crystal; space group; system; functional; remark; result; measured
wurtzstannite Cu2MnGeS4; -; -; GGA-PBE; doubtful: the gap is so narrow that the bands may be inverted; hole effective mass mh* harmonically averaged over directions 0.323 mₑ; -
Li2TaNbO6; C2; +0.5% uniaxial deformation along [001]; GGA-PBEsol; doubtful; hole effective mass mh* harmonically averaged over directions 1.481 mₑ; -
AsSbI6; R3; -; vdW-DF-cx; -; hole effective mass mh* harmonically averaged over directions 0.861 mₑ; -
KBaTiBiO6; F-43m; 12 GPa; GLLB-SC; doubtful; hole effective mass mh* harmonically averaged over directions 1.364 mₑ; -
AlInN2; R-3m; -; TPSS; doubtful; hole effective mass mh* harmonically averaged over directions 0.698 mₑ; -
ScGaAl4N6; Cm; -; GGA-PBE; doubtful; hole effective mass mh* harmonically averaged over directions 1.545 mₑ; -
YAlZrO5; Amm2; 6 GPa; WC; -; hole effective mass mh* harmonically averaged over directions 1.918 mₑ; -
Na2TaNbO6; P4/m; -; LDA; -; hole effective mass mh* harmonically averaged over directions 1.655 mₑ; -
HfSe2O6; P21/c; -; r²SCAN; doubtful; hole effective mass mh* harmonically averaged over directions 2.959 mₑ; -
potassium antimonide; Fm-3m; 2 GPa; PBE+D3; doubtful; hole effective mass mh* harmonically averaged over directions 0.919 mₑ; -
GaAlAsSb; R3m; -; LDA; -; "hole effective mass mh* harmonically averaged over directions 0.121 mₑ; G_VRH 38.13 GPa; VRH Young's modulus 95.45 GPa; single-crystal elastic constant C11 122.3 GPa; single-crystal elastic constant C12 38.79 GPa; single-crystal elastic constant C13 31.27 GPa"; -
Hf2Zr2S3Se5; P3m1; +1% biaxial strain in the (0001) plane; LDA; doubtful: the gap is so narrow that the bands may be inverted; hole effective mass mh* harmonically averaged over directions 0.290 mₑ; -
cadmium sulfide; P63mc; 4.5 GPa; GGA-PBE; -; hole effective mass mh* harmonically averaged over directions 0.323 mₑ; CdS (phase not stated) at ambient pressure: hole mass = 0.8 m_e (weighted average)
Ge5SiN8; F-43m; +0.5% uniaxial strain along [001]; LDA; -; hole effective mass mh* harmonically averaged over directions 0.713 mₑ; -
Sr2SeSO2; Cc; -; GGA-PBEsol; -; hole effective mass mh* harmonically averaged over directions 1.351 mₑ; -
Rb3Na2Br5; I4/mmm; -; GGA-PBE; -; hole effective mass mh* harmonically averaged over directions 1.748 mₑ; -
AlInGa4P4As2; Cm; -1% isotropic strain within the (100) plane; PBE+D4; -; hole effective mass mh* harmonically averaged over directions 0.204 mₑ; -
RbSrBr2I; P4/mmm; -; MS2; doubtful; hole effective mass mh* harmonically averaged over directions 1.664 mₑ; -
Zn3GeO4; R3m; -; LDA; doubtful: the gap is so narrow that the bands may be inverted; hole effective mass mh* harmonically averaged over directions 2.053 mₑ; -
Al2B2N3As; Pmm2; in the Al2B2N3P lattice; LDA; -; hole effective mass mh* harmonically averaged over directions 0.661 mₑ; -
GaBP2; P3m1; -; r2SCAN+D3(BJ); -; hole effective mass mh* harmonically averaged over directions 0.323 mₑ; -
Li2SrSnS4; I-42m; -; PBE+D3; -; hole effective mass mh* harmonically averaged over directions 0.800 mₑ; -
VReSe4; -; 2D slab; GGA-PBE; -; hole effective mass mh* harmonically averaged over directions 1.491 mₑ; -
bismuth niobate; Pnna; +1.5% shear, axes [100] and [010]; GGA-PBEsol; -; "hole effective mass mh* harmonically averaged over directions 2.281 mₑ; E_strained − E_unstrained 0.292 meV per atom; tangential stress 0.397 GPa"; -